## I5In4Rb (space group I4/m)
DFT-PBEsol results
calculated energy band gap: 1.45 eV